Au$_{2}$MgYZn$_{2}$ (space group P$\bar{3}$m1, #164) | r2SCAN | volume: 18.9 Å³ per atom
Ti2TaC2 (space group C2/c) | r2SCAN | field gradient Vzz (Ta): -24.7 ×10²¹ V/m² | field gradient's asymmetry (Ta): 0.44 | quadrupole coupling size (Ta): 1893 MHz | highest NQR line (Ta): 397 MHz | field gradient Vzz (C): 0.40 ×10²¹ V/m² | field gradient's asymmetry (C): 0.38
CLa$_{5}$O$_{4}$ (space group Immm, #71) | r2SCAN | states at the Fermi level: 0.34 per eV per atom
Tl4MnCl6 (space group P4/mnc) | r²SCAN+U+rVV10 | largest spin moment within a sphere: 4.47 μB | mean spin splitting in the top 1 eV of filled states: 0.014 eV | mean spin splitting in the bottom 1 eV of empty states: 0.009 eV | best other order less best altermagnet: 0.0 meV per magnetic atom